monoclinic HfO2 (#14), B interstitial (B_i), net spin 1 μB at charge +2 and 0 μB at charge +1, in a metastable form at charge +1 by HSE06 (remark: one charge is never the lowest (negative U); such values missed their lab check) -> emission linewidth at 0 K for electron capture by the +2 charge state 0.53 eV